DFT results

When Fe2AuC (space group #12) is calculated with DFT-PBEsol, the density of states N(E) averaged over approximately EF ± 0.4 eV is 0.720 states/eV per atom, the spin polarisation in the vicinity of the Fermi level is -59.92 % and the highest spin magnetic moment among all atomic sites is 1.616 μB.
When SrAg4P2 (space group R-3m) is calculated with WC, the density of states N(E) averaged over approximately EF ± 0.2 eV is 0.113 states/eV per atom.
We ran r²SCAN+D3(BJ) on PtSn2S5Se (space group #156) and found that its C13 is 15.92 GPa, its C33 is 27.48 GPa, its C44 is 10.84 GPa and its Hill-averaged Poisson ratio is 0.242.
When Mg2Zn2S3Te (space group #38) is calculated with hybrid DFT (HSE06), the lowest q = 0 optical phonon frequency ν_opt (minus sign if imaginary) is 53.99 cm-1.